DFT results

## Nb2NiSi2(2 0 -1) surface (space group C2/m), spin-restricted
r2SCAN results
surface energy σ: 2.3 J/m2

## Hg3In4S (space group R-3m)
r2SCAN+rVV10 results
shear elastic modulus: 17 GPa
Young's modulus E: 44 GPa

## Sr3MgZn3 (space group Imm2)
a learned potential, harmonic, on a structure that the potential relaxed and DFT didn't results
lowest zone-center optical phonon frequency (MLIP, imaginary shown as negative): 56 1/cm
highest zone-centre mode wavenumber from an ML force field neglecting LO/TO splitting: 213 1/cm
MLIP-predicted frequency of the softest cell-doubling mode (negative for an unstable mode): 30 1/cm
largest imaginary phonon frequency from a machine-learning potential (given as negative, 0 if none): 0 1/cm
highest phonon frequency from a machine-learned interatomic potential: 222 1/cm
average phonon frequency from a machine-learning interatomic potential: 101 1/cm

## CuPO3F (space group P-1)
r2SCAN+U results
net spin moment: 0.0 Bohr magnetons per atom

## Bi3ScMo2O12 (space group C2/c)
HSE06 results
calculated electronic band gap: 3.9 eV

## Zr4WN4 (space group I4/m)
r2SCAN results
bulk elastic modulus: 254 GPa

## ZnBe3Te4 (space group I-42m)
r2SCAN+rVV10 results
volume per atom: 24 Å^3/atom

## La3SbN2 (space group Pmmn)
r2SCAN results
shear elastic modulus: 31 GPa
Young's modulus E: 81 GPa